Computed values

AgCuIn2Bi2 (space group F222), (110) surface, 9.7 Å film | r2SCAN+SOC | density of states within about 0.2 eV of the Fermi level: 0.423 states/eV per atom
monoclinic RhPtPd4 (space group C2/m, No. 12) | HSE06 | density of states within about 0.4 eV of the Fermi level: 1.247 states/eV per atom
tetragonal CaSiN2 (space group I-42d, No. 122), neutral V_Si, 64-atom supercell | HSE06 | calculated widest gap near the Fermi level: 2.195 eV | calculated gap between filled and empty levels: 1.591 eV | net spin moment of the cell: 4 μB | largest spin moment on one atom: 0.592 μB; vs experiment: undoped CaSiN2 (orthorhombic, Pbca): optical gap 4.16 eV (powder, diffuse reflection spectrum)
trigonal BaFeTeO6 (space group P312, No. 149), neutral Te_i, 27-atom supercell | r2SCAN | largest shift of a host atom: 0.418 Å
monoclinic LiTlCl4 (space group C2/m, No. 12), neutral Li_i, 36-atom supercell, referenced to the pure elements | r2SCAN+D3(BJ) | formation energy: -2.61 eV
monoclinic TaNb2Se6H3 (space group Cm, No. 8) | HSE06+D3 | shear modulus (Hill average): 31.55 GPa | Young's modulus (Hill average): 77.44 GPa | energy of mixing from TaSe2H and NbSe2H in the R3m structure: -0.976 meV/atom | Poisson's ratio (Hill average): 0.227
Pt3Ag2, (0001) film, about 12 Å thick, with Ru for the outermost Pt | HSE06 | density of states within about 0.2 eV of the Fermi level: 0.536 states/eV per atom | spin polarisation near the Fermi level: -37.67 % | largest spin moment on one atom: 1.885 μB
tetragonal Pa (space group I4/mmm, No. 139), Zr_Pa, 1 in every 32 substituted | r2SCAN | substitution energy: 0.29 eV
Mg2NiO3 (space group P-3m1) | r2SCAN+rVV10 | calculated widest gap near the Fermi level: 2.902 eV | calculated gap between filled and empty levels: 2.902 eV
trigonal In5GaP2As4 (space group P3m1, No. 156), neutral V_As (site 2 of 4), 48-atom supercell | LC-ωPBE | calculated widest gap near the Fermi level: 2.664 eV | calculated gap between filled and empty levels: 2.664 eV | net spin moment of the cell: 1 μB | largest spin moment on one atom: 0.088 μB
tetragonal Co2B (space group I4/mcm, No. 140), Al_B, 1 in every 8 substituted | PBEsol | density of states within about 0.4 eV of the Fermi level: 1.085 states/eV per atom | spin polarisation near the Fermi level: -46.99 % | net spin moment of the cell: 14.33 μB | largest spin moment on one atom: 0.994 μB
antifluorite Na2Se | PBEsol | calculated widest gap near the Fermi level: 2.008 eV | calculated gap between filled and empty levels: 2.008 eV
monoclinic RaCoN3 (space group C2/m, No. 12), (010) surface, 8.9 Å thick film | r2SCAN | calculated band gap: 0.00 eV
monoclinic Y4GeBiTe2 (space group P2/m, No. 10) | r2SCAN | density: 6.348 g/cm³ | mean distance to the nearest neighbour: 2.996 Å | lattice constant a: 7.553 Å | lattice constant b: 4.331 Å | lattice constant c: 7.559 Å | β of the conventional cell: 109.2 °
SrNbNO2 (space group P4mm), Si substituting for N, 1 in 8 | r2SCAN | substitution energy: 5.71 eV
MgZn5S5Se (space group R3m) | SOGGA11-X | calculated widest gap near the Fermi level: 4.669 eV | calculated gap between filled and empty levels: 4.669 eV
MgLaNiAl, (110) film, about 8 Å thick (on the ordered crystal's own axes), with Tl for the outermost Al | r2SCAN | density of states within about 0.2 eV of the Fermi level: 0.781 states/eV per atom
monoclinic SnSi6Ge7 (space group Cm, No. 8), C_Ge (site 7 of 7), 1 in every 21 substituted | PET-OMAD-S (machine-learned potential) | substitution energy: 1.15 eV
monoclinic Y3In3Ga2N8 (space group Pm, No. 6) | r2SCAN | lattice constant a: 6.121 Å | lattice constant b: 3.569 Å | lattice constant c: 11.37 Å
As5Te7I (space group P1), neutral I-on-Te antisite (site 3 of 7), 26-atom cell | HSE06+D3(BJ) (remark: doubtful: a hybrid seldom loses a moment, so this one has probably kept a false state from its start) | calculated widest gap near the Fermi level: 0.268 eV | calculated gap between filled and empty levels: 0.000 eV | net spin moment of the cell: 0.000 μB | largest spin moment on one atom: 0.000 μB
monoclinic Sc2MnFeCGe2 (space group Cm, No. 8), (010) surface, 5.5 Å thick film | r2SCAN (remark: doubtful) | work function: 4.10 eV
Sr5CaZn4 (space group P4/mmm), (110) surface, 5.4 Å film | r2SCAN+D3(BJ)-ATM | work function: 2.66 eV
tetragonal ordered Fe2CoSn0.5Si0.5 (space group P-4m2, No. 115) | r2SCAN | lattice constant a: 4.064 Å | lattice constant c: 5.854 Å
orthorhombic Pt5Sn (space group Cmmm, No. 65), neutral V_Pt (site 2 of 3), 36-site supercell, μ_Sn at the Sn-rich limit | r2SCAN+SOC (remark: doubtful: it includes the strain energy of another functional's geometry) | formation energy: 0.56 eV
orthorhombic Au3Cu (space group Pmmn, No. 59), (001) surface, 9.8 Å thick film | r2SCAN+SOC (remark: doubtful: it includes the strain energy of another functional's geometry) | surface energy: 0.99 J/m²
VPt2S6 (space group P-3m1), Fe substituting for V, 1 in 4 | r2SCAN | density of states within about 0.4 eV of the Fermi level: 0.304 states/eV per atom | spin polarisation near the Fermi level: 34.95 % | net spin moment of the cell: 7.108 μB | largest spin moment on one atom: 3.272 μB
Ru2PtAg (space group R3m) | PET-OMAD-S (machine-learned potential) (remark: without LO-TO splitting) | highest zone-center phonon: 275 cm⁻¹
trigonal Ba2NH (space group P-3m1, No. 164) | PBEsol | elastic constant C44: 18.75 GPa | Poisson's ratio (Hill average): 0.258 | longitudinal speed of sound in a polycrystal: 3.326 km/s | transverse speed of sound in a polycrystal: 1.899 km/s | elastic Debye temperature: 224.7 K
tetragonal AgBF5 (space group P4/n, No. 85), O_F (2-fold site), doped with 5% oxygen | PBEsol | density of states within about 0.4 eV of the Fermi level: 0.271 states/eV per atom
KBa2TlI6 (space group R3), Cs substituting for Ba (site 1 of 2), 1 in 8 | r2SCAN | substitution energy: 3.20 eV
Zr2MoSi2 (space group P4/mbm) | PET-MAD-S 1.6 (machine-learned potential) | formation energy: -0.88 eV per atom
CrRh8, slab model of the (100) surface, parent-cubic {110} orientation, with a thickness of about 8 Å | HSE06 | work function: 4.21 eV